When an In atom (bonded to 6 O; 3.39 Å from the defect) at an O vacancy (charge +2; the missing O was bonded to 2 In and 2 Zn; nearest metals Zn at 1.8 Å, In at 2.6 Å, Zn at 2.6 Å, In at 2.7 Å and In at 3.4 Å) in In-Ga-Zn oxide (amorphous, 2:1:3 metal atomic ratio) is calculated with LAK on r2SCAN geometries (remark: such values missed their lab check, which had only other elements; a learned potential made the glass; includes a lasting rearrangement of the glass), the ¹¹⁵In C_Q is -107 MHz.

When an In atom (bonded to 5 O; to 6 O without the defect; 2.61 Å from the defect) at an O vacancy (charge +2; the missing O was bonded to 3 In and 1 Zn; nearest metals Zn at 2.0 Å, In at 2.2 Å, In at 2.6 Å, Zn at 2.8 Å and In at 3.2 Å) in In-Ga-Zn oxide (amorphous, 2:1:2 metal atomic ratio) is calculated with r2SCAN (remark: such values missed their lab check, which had only other elements; a learned potential made the glass), the ¹¹⁵In C_Q is -251 MHz and the quadrupole asymmetry parameter η is 0.89.

When an In atom (bonded to 5 O; to 4 O without the defect; 2.76 Å from the defect) at interstitial H (charge -1; as a hydroxyl; nearest metals Zn at 2.3 Å, Zn at 2.5 Å, In at 2.8 Å, Zn at 3.3 Å and In at 3.3 Å) in amorphous In-Zn oxide (In:Zn = 1:1) is calculated with HSE06 on r2SCAN geometries (remark: such values missed their lab check, which had only other elements; a learned potential made the glass; it may ionize in a larger cell; metals trap two of the electrons, and in HSE06 such forms are almost never as stable as charge +1), the ¹¹⁵In C_Q is 230 MHz.

We ran r2SCAN on an In atom (bonded to 6 O; 3.00 Å from the defect) at interstitial H (charge +1; as a hydroxyl; nearest metals In at 2.6 Å, In at 2.6 Å, In at 3.0 Å, In at 3.4 Å and In at 3.4 Å) in amorphous InGaO_x (In/Ga = 1/1) (remark: such values missed their lab check, which had only other elements; a learned potential made the glass) and found that its ¹¹⁵In C_Q is 228 MHz and its quadrupole asymmetry parameter η is 0.29.